Calculated properties

| formula | system | method | remark | result |
|---|---|---|---|---|
| pristine copper (111) surface | one impact of a neutral 5 eV H atom, incident along the normal, on a line that passes 0.71 Å from Cu at the top and 1.90 Å from Cu at the top, slab at 0 K | r2SCAN molecular dynamics | one trajectory, not a mean; leaves out the loss to the electrons, which may be larger | greatest depth of the H (below the host's highest atom, negative above it) -0.31 Å; closest approach of the projectile to any Cu atom 1.01 Å |
| rearranged form of amorphous SiO2 with F | one impact of a neutral 25 eV H atom, incident along the normal, aimed at a point 0.1 Å from the highest Si atom, on a line that passes 0.89 Å from F 0.8 Å above the top and 0.10 Å from Si 0.4 Å below the top, slab at 0 K | r2SCAN molecular dynamics | one trajectory, not a mean; a learned potential made the glass | greatest depth of the H (below the host's highest atom, negative above it) -0.26 Å; closest approach of the projectile to any F atom 0.95 Å; closest approach of the projectile to any O atom 1.45 Å; closest approach of the projectile to any Si atom 0.78 Å; greatest recoil energy of any of the slab's O atoms 0.45 eV; greatest recoil energy of any of the slab's Si atoms 1.69 eV |
| bare Si(100) p(2x2) slab with tilted dimers | one impact of a neutral 25 eV H atom, normal impact on a slab at 0 K, aimed 0.1 Å away from the topmost Si, with a top Si atom 0.10 Å off the incident axis and another Si, 1.4 Å deep, 1.82 Å off it | RPBE molecular dynamics | not checked against measurements; the pseudopotentials make the closest collision's repulsion too low; one trajectory, not a mean | greatest depth of the H (below the host's highest atom, negative above it) -0.64 Å; greatest recoil energy of any of the slab's atoms 3.65 eV |
| amorphous Si3N4 with NH2 and NH (rearranged configuration) | one impact of a neutral 5 eV H atom, incident along the normal, on a line that passes 1.12 Å from N 4.2 Å below the top and 0.41 Å from Si 5.2 Å below the top, slab at 0 K | r2SCAN molecular dynamics | one trajectory, not a mean; a learned potential made the glass | greatest depth of the H (below the host's highest atom, negative above it) 4.23 Å; closest approach of the projectile to any H atom 1.12 Å; closest approach of the projectile to any N atom 1.21 Å; closest approach of the projectile to any Si atom 1.16 Å |
| pristine ruthenium (0001) surface | one impact of a neutral 5 eV H atom, normal impact on a slab at 0 K, aimed 0.1 Å away from the topmost Ru, with a top Ru atom 0.10 Å off the incident axis and another Ru, 2.0 Å deep, 1.48 Å off it | r2SCAN molecular dynamics | one trajectory, not a mean; leaves out the loss to the electrons, which may be larger | greatest depth of the H (below the host's highest atom, negative above it) -1.01 Å; closest approach of the projectile to any Ru atom 1.01 Å; greatest recoil energy of any of the slab's Ru atoms 0.23 eV |